Simulation summary

HSEsol predicts that a sheet of WSeS (remark: doubtful: it includes the strain energy of another functional's geometry) has a mixing enthalpy ΔH_mix with respect to WSe₂ and WS₂ in the same 2D structure of -1.127 meV atom⁻¹.